La6As2S in C2/m | HSE06 | density of states N(E) averaged over approximately E_F ± 0.4 eV 0.763 states/eV per atom
tetragonal Ni1 Pt2 Zn1(100) surface in I4/mmm, 7.8 Å film | AM05 (remark: doubtful: it includes the strain energy of another functional's geometry) | surface formation energy 2.4 J/m2
orthorhombic Br3 Ca2 Cl4 Cs4 I1 in Amm2 | PBEsol (remark: doubtful) | orientationally averaged effective hole mass (harmonic average) 1.587 mₑ
rhombohedral Nb3 W4 in R3, neutral W vacancy (V_W) (site 2 of 2), 35-atom cell | PBEsol | density of states N(E) averaged over approximately E_F ± 0.4 eV 0.692 states/eV per atom
monoclinic Br1 H1 K2 S1 in P2_1/m | r2SCAN+D4 | effective mass of electrons 0.41 mₑ
monoclinic Ir2 Pd1 Y4 in C2/m | HISS | density of states N(E) averaged over approximately E_F ± 0.4 eV 0.418 states/eV per atom
rhombohedral Al4 Ga3 P6 Sb1 in R3m, neutral P vacancy (V_P) (site 2 of 6), 42-atom cell | r2SCAN | mean outward relaxation of the nearest neighbours around the defect -0.284 Å | largest host-atom relaxation distance 0.605 Å
tetragonal Cu2 Hg1 S4 Si1 in I-42m | PBEsol | single-crystal elastic constant C33 104.9 GPa | single-crystal elastic constant C44 39.40 GPa | Γ-point frequency of the computational cell's topmost phonon branch 500.0 1/cm | Poisson's ratio (Voigt–Reuss–Hill average) 0.340 | longitudinal wave velocity of the polycrystalline aggregate 4.837 km/s | transverse sound velocity v_t of the polycrystalline aggregate 2.379 km/s